compound & symmetry & case & theory & remark & spin-up minus spin-down p occupation in the atom's PAW sphere [electrons] \\
\hline
GaN (gallium nitride) & - & P$_\text{N}$-N$_\text{i}$, charge 0, spin 1/2, about Cs symmetry, nucleus: N with 4 Ga at 1.91 to 1.96 Å, 3.03 Å from the atom with the most spin, mean of 2 alike & DFT-HSE06 & - & 0.015 \\
rutile germanium dioxide & - & Cr$_\text{Ge}$ center, charge +1, spin 1/2, about D2h symmetry, nucleus: O with 1 Cr at 1.84 Å and 2 Ge at 1.90 to 1.96 Å, 1.84 Å from the atom with the most spin, mean of 4 alike & DFT-HSE06 & - & -0.063 \\
monoclinic zirconia & - & Mn$_\text{Zr}$ center, charge -1, spin 2, about C1 symmetry, nucleus: O with 1 Mn at 1.89 Å and 2 Zr at 2.06 to 2.15 Å, 1.89 Å from the atom with the most spin & DFT-HSE06 & - & -0.014 \\
ordered Hf$_{0.5}$Zr$_{0.5}$O$_2$ & Pc & Si$_\text{Hf}$-Si$_\text{Hf}$, polar orthorhombic phase, Hf and Zr in alternate (001) planes, charge +1, spin 1/2, about C1 symmetry, nucleus: O with 1 Si at 1.65 Å and 2 Zr at 2.18 to 2.34 Å, 2.56 Å from the atom with the most spin & DFT-HSE06 & a lower, rearranged state exists & 0.046 \\
alpha-quartz silica & P3$_2$21 & Al$_\text{Si}$-Na$_\text{i}$, charge -1, spin 1/2, about C1 symmetry, nucleus: O with 2 Si at 1.60 to 1.61 Å, 3.83 Å from the atom with the most spin & DFT-HSE06 & this charge is never the stable one & 0.003 \\
β-gallium oxide & - & Li$_\text{Ga}$-V$_\text{O}$, charge -1, spin 1/2, on the O site with 3 Ga at a mean 1.91 Å and the Ga site with 6 O at a mean 2.00 Å, about C1 symmetry, nucleus: O with 3 Ga at 1.85 to 1.94 Å, 1.85 Å from the atom with the most spin & DFT-HSE06 & this charge is never the stable one & 0.046 \\
HfO2 & Pca21 & C on O's site next to Y on Hf's site, charge 0, spin 1/2, on the O site with 4 Hf at a mean 2.18 Å, about C1 symmetry, nucleus: O with 2 Hf at 1.99 to 2.11 Å and 1 Y at 2.26 Å, 2.62 Å from the atom with the most spin & DFT-HSE06 & the electron may be partly the host's own & 0.025 \\
cubic yttrium oxide & - & Al$_\text{Y}$-Al$_\text{Y}$, charge +1, spin 1/2, on the Y site with 6 O at a mean 2.28 Å and the Y site with 6 O at a mean 2.28 Å, about C1 symmetry, nucleus: O with 1 Al at 1.82 Å and 2 Y at 2.33 to 2.35 Å, 2.84 Å from the atom with the most spin & DFT-HSE06 & a lower, rearranged state exists & 0.063 \\
corundum (alumina) & - & Co$_\text{i}$ center, charge +2, spin 3/2, about Ci symmetry, nucleus: O with 4 Al at 1.90 to 2.08 Å and 1 Co at 1.99 Å, 1.99 Å from the atom with the most spin, mean of 4 alike & DFT-HSE06 & - & 0.051 \\
anatase titanium dioxide & - & Ni$_\text{Ti}$ center, charge +2, spin 1, about C2 symmetry, nucleus: O with 1 Ni at 1.84 Å and 2 Ti at 2.16 to 2.37 Å, with the most spin, mean of 2 alike & DFT-HSE06 & a lower, rearranged state exists & 0.748 \\
MgO & Fm-3m & N on O's site next to a vacancy of Mg, charge -1, spin 1, about C2v symmetry, nucleus: O with 6 Mg at 2.08 to 2.14 Å, 2.93 Å from the atom with the most spin, mean of 2 alike & DFT-HSE06 & - & 0.040 \\
GaP (gallium phosphide) & - & O$_\text{P}$-Zn$_\text{Ga}$, charge -1, spin 1/2, about Cs symmetry, nucleus: O with 2 Ga at 1.94 Å and 1 Zn at 2.12 Å, part of the defect, 2.75 Å from the atom with the most spin & DFT-HSE06 & this charge is never the stable one & 0.038 \\